Simulation summary

Within ωB97M-V/SMD//B3LYP-D4, the Al–O scission reaction between NH₃ and a water-solvated aluminum silicate cluster (Al(OH)₂(H₂O)-OSi(OH)₃) (3 further explicit waters, etchant at 1 mol/L, a path on which the metal first binds the new group) (remark: this method missed its lab check; includes the metal's uptake of water; the metal may hold too few waters; forms with a further bridge, which can be much lower, were left out) is found to have an E_el(INT1, bond intact, new non-water group on the metal) − E_el(separated reactants) of -104.3 kJ mol⁻¹.
Within ωB97M-V/SMD//B3LYP-D4, the aqueous cleavage of the Si-Si bond of SiF3-SiH2CH3 (a cluster model of carbon-doped silicon) by F⁻ (3 further explicit waters, etchant at 1 mol/L, associative path) (remark: this method missed its lab check) is found to have a relative electronic energy of the first intermediate (adduct, separated reactants = 0) of -87.3 kJ mol⁻¹, a relative electronic energy of TS2 (Si–O bond forming, separated reactants = 0) of -69.0 kJ mol⁻¹, an electronic energy change on forming the second intermediate (an adduct) from the isolated reactants of -75.7 kJ mol⁻¹, an electronic energy of the third transition state relative to the separated reactants (Si-Si breaks and H transfer) of 19.4 kJ/mol and an E_el(product complex) − E_el(separated reactants) of -202.0 kJ mol⁻¹.